Calculated properties

compound  symmetry  system  theory  remark  result
KCN (potassium cyanide)  R3m  -  a fit to the RPA's screening (on r2SCAN's bands)  -  inverse range of the screening 1.37 Å⁻¹
Sr₉Nb₇O₂₄  R3̄  -  r²SCAN  -  bulk modulus 159 GPa
TcMn₂C  Pnma  double counting: fixed, bands: pbesol, kelvin: 600  PBEsol+DMFT at 600 K with a fixed double counting, paramagnetic  -  paramagnet's gap by DMFT 0.0 eV; mass enhancement by DMFT 1.48; electronic heat capacity coefficient γ by DMFT, per formula unit 13.5 mJ/(mol K²); paramagnet's largest lasting local moment along one axis by DMFT 0.46 μB; largest instantaneous local moment along one axis by DMFT 2.04 μB
Na₂AlO(BO₃)  P2₁/c  -  r²SCAN  -  magnetic moment 0.00 μB per atom
V₂GaC MAX phase  -  (101̄1) slab  r²SCAN  -  surface energy 2.34 J/m²
LaMg₂AsS₅  P1̄  -  r2SCAN+rVV10  -  density 3.75 g/cm³; energy above competing phases 50 meV/atom; cohesive energy 4.40 eV/atom
AlTaWO₇  P2₁/c  -  r2SCAN+rVV10  -  density 7.85 g/cm³; energy above competing phases 21 meV/atom; cohesive energy 6.91 eV/atom
Ba₃Zn₂O₅  C2/m  -  r²SCAN  -  formation energy -2.34 eV per atom
Sr₂MgP₂  Cmc2₁  (021) slab  r2SCAN+rVV10  may be polar  surface energy 1.01 J/m²
Rh(NO₂)₃  R3  temperature: 500, phases: crystal  r²SCAN  -  volume of the crystal at 500 K, by ab initio dynamics 11.87 Å³ per atom
Cu₃VS₃  Cmm2  -  r2SCAN+rVV10  -  largest atomic moment 1.33 μB; magnetisation 0.01 T; size of the spin polarisation at Fermi level 22 %
Ga₂RuO₆  C2/m  -  r²SCAN  -  formation energy -1.29 eV per atom